Simulation summary

Compound  Case  Functional  E_vac − E_VBM [eV]
B1 yttrium(III) nitride  (0 0 1)-oriented surface, film 7.4 angstroms in thickness  DFT (PBE)  3.2